Calculations on ordered Hf0.5Zr0.5SiO4 (I-4m2) (biaxially strained by -4.5% in the (001) plane) with DFT-PBEsol yield a mean atomic volume of 10.2 Å3/atom.
With HSE06@PBE, we obtain for rock-salt magnesium sulfide (Fm-3m) a theoretical electronic band gap of 3.84 eV.
With DFT (LDA), we obtain for HgPSbZn2 (P4mm) a mean atomic volume of 22.2 Å3/atom.
With PET-OMat-S (machine-learned potential), we obtain for Sc2Y2AlN5 (I4mm) a formation energy per atom of -1.59 eV per atom.
With DFT (LDA), we obtain for TiWO5 (I4mm) a theoretical minimum direct band gap of 0.643 eV.
With DFT-PBE, we obtain for an isolated sheet of niobium disulfide a workfunction of 5.29 eV.
With DFT-PBEsol, we obtain for ordered Ga0.5Al0.5P (R3m) (biaxially strained by -1.2% in the (0001) plane) (remark: without LO-TO splitting) a maximum zone-center phonon frequency (no LO-TO splitting) of 455 cm-1.
With DFT (r2SCAN), we obtain for CaGa2 (P6_3/mmc) (biaxially strained by +2% in the (0001) plane) (remark: doubtful) a total energy per atom referenced to zero strain of 7.168 meV atom⁻¹.
Calculations on KLaO6Ti2 (Amm2) (biaxially strained by +0.5% in the (001) plane) with RPBE yield a total energy per atom referenced to zero strain of 0.444 meV atom⁻¹ and a ⟨σ_∥⟩ (tension positive) of 1.474 GPa.
Calculations on C2Gd2LaNi13 (P6/mmm) with PBE+U yield a mean atomic volume of 13.1 Å3/atom.
With rev-vdW-DF2, we obtain for BiGe2Sb3Te8 (Pm) (biaxially strained by +0.75% in the (001) plane) a longest Ge–X distance (X = first-shell neighbor) of 2.885 angstrom and an out-of-plane strain ε_⊥ for the (001) orientation of -0.810 %.
Calculations on ZrGe2SiO8 (C2) (+3% biaxial strain in the (001) plane, other dimensions held) with HSE06@PBE yield a theoretical electronic band gap of 6.28 eV.
Calculations on fluorite IrO2 (Fm-3m) with WC yield a DOS within ~0.2 eV of E_F of 0.464 states/eV per atom and an average v_F of 4.607 10⁵ m/s.
Calculations on CoNiRu2Si8 (R3m) with SevenNet-l3i5 (machine-learned potential) yield a c44 of 50.58 GPa, a polycrystalline Poisson's ratio ν (Hill average) of 0.428, a polycrystalline longitudinal sound velocity of 5.977 km/s, a v_t (polycrystal) of 2.118 km/s and a Debye temperature from elastic constants of 297.8 K.
With MACE-MPA-0 (machine-learned potential), we obtain for GeMg2O8Sn2 (C2/m) (remark: without LO-TO splitting) a maximum zone-center phonon frequency (no LO-TO splitting) of 692 cm-1.
Calculations on yttrium monochloride (R-3m) with DFT (r2SCAN) yield a DOS within ~0.2 eV of E_F of 1.810 states/eV per atom and an average v_F of 0.958 10⁵ m/s.
With DFT-PBEsol, we obtain for Ag3Fe (Pmm2) a formation energy per atom of 0.29 eV per atom.
Calculations on AgO2Sc (P4/mmm) with r²SCAN+D3(BJ) yield a formation energy per atom of -1.82 eV per atom.
With DFT-PBEsol, we obtain for GdYbAl2O6 (P-3m1) (at 10 GPa) a mean atomic volume of 11.1 Å3/atom.
With SevenNet-l3i5+D3(BJ) (machine-learned potential), we obtain for HfSSe (P3m1) (under +6.75% shear between [1-100] and [0001]) a lowest zone-center optical phonon frequency (negative if imaginary) of 112.5 cm-1.
Calculations on Cd2O8SSe (Amm2) ((001) in-plane biaxial strain of +1.6%, no out-of-plane cell relaxation) with DFT-PBE yield a hole effective mass (harmonic mean over directions) of 1.905 mₑ, a total energy per atom referenced to zero strain of 2.607 meV atom⁻¹ and a ⟨σ_∥⟩ (tension positive) of 2.034 GPa.
Calculations on zinc aluminate spinel ((001) in-plane biaxial strain of -2.4%, no out-of-plane cell relaxation) with rigid-ion Morse (force field) yield a total energy per atom referenced to zero strain of 17.50 meV atom⁻¹ and a ⟨σ_∥⟩ (tension positive) of -13.24 GPa.
With DFT (LDA), we obtain for ordered Sc0.5Al0.5N (P3m1) a theoretical minimum direct band gap of 2.830 eV.
Calculations on TaW (Cmmm) (biaxially strained by +2.4% in the (001) plane) with DFT-PBEsol yield a lowest zone-center optical phonon frequency (negative if imaginary) of 146.3 cm-1.
Calculations on Hf3O8Sn (P-4m2) with WC (remark: doubtful) yield a hole effective mass (harmonic mean over directions) of 1.504 mₑ.
With PBE+D3(BJ), we obtain for CuO2Sn (P4mm) (-3% axial strain in the [100] direction) a lattice constant c of 4.113 angstrom, a ρ of 5.916 g/cc, an average nearest-neighbor distance of 2.013 angstrom, a distance from tin to the closest atom in its first coordination shell of 2.240 angstrom, a longest Sn–X distance (X = first-shell neighbor) of 2.269 angstrom and an average transverse strain of 1.475 %.
Calculations on In4GaAl3N8 (Cm) with PET-OMat-S (machine-learned potential) yield a Debye temperature from elastic constants of 519.4 K.
With DFT-PBE, we obtain for an isolated sheet of ordered Ge0.5Sn0.5Se2 (biaxial in-plane strain ε = +0.8%) an IP of 5.89 eV.
Calculations on Co5Pd (R32) (-3% axial strain in the [1-100] direction) with DFT-PBEsol yield a magnetic moment per atom of 1.44 μB/atom.
With MACE-MPA-0 (machine-learned potential), we obtain for ordered WSe0.25Te1.75 (Pm) (remark: doubtful: it includes the strain energy of another functional's geometry) a formation energy per atom of -0.15 eV per atom.
With DFT-PBEsol, we obtain for AlFeLa2O6 (Fm-3m) a DOS within ~0.2 eV of E_F of 0.448 states/eV per atom and a largest local magnetic moment (spin contribution) of 0.875 μB.
With DFT-PBE, we obtain for lithium tetrafluoroborate (Cmcm) (remark: doubtful) a lattice parameter b of 7.364 angstrom and a lattice constant c of 6.088 angstrom.